First-principles data

[r2SCAN] MnRhPdIn in P2₁/m: K0 = 155 GPa
[r2SCAN] Ca₁₆Y₂₄ZnGe₂₃ in Amm2: volume per atom = 26 Å³ per atom
[PBEsol] Ti₆GaC₅Sb in P3m1: net magnetization = 0.0 Bohr magnetons per atom
[r2SCAN+rVV10] TiBe₃ in R3̄m: volume per atom = 10 Å³ per atom
[r2SCAN+rVV10] HgZnTe2 in P-4m2: K0 = 48 GPa
[r2SCAN] Cr2Be3Si in P4332, no spin: E_f = -0.2 eV atom⁻¹
[r2SCAN+rVV10] monoclinic Y2O3 in C2/m: weighted surface energy of the Wulff shape = 1.29 J/m2, percentage area of the main crystallographic form in the equilibrium habit = 26 %, equilibrium crystal shape (ECS) flatness = 1.23, equilibrium crystal shape (ECS) elongation = 1.04, sphericity Ψ of the equilibrium particle shape = 0.89, formation energy E_f of 5 nm NPs = -3.752 eV atom⁻¹; vs expt.: mean surface energy = 2.78 J/m² (monoclinic, surface enthalpy)
[r2SCAN] Sr₂Pa₂O₇ in Fd3̄m, (110) surface plane (remark: may be polar): surface energy γ = 1.4 J/m2